Calculated properties

| Compound | Space group | System | Method | Result |
|---|---|---|---|---|
| Ga₄PAsSb₂ | Cm | (010) facet, 4.1 Å film | RPBE | ionisation energy 4.8 eV |
| ordered Hf₀.₅Zr₀.₅S₂ | P3̄m1 | neutral hafnium self-interstitial (Hfᵢ), 24-atom cell | PBE+D3(BJ) | largest host-atom relaxation distance 0.162 angstrom |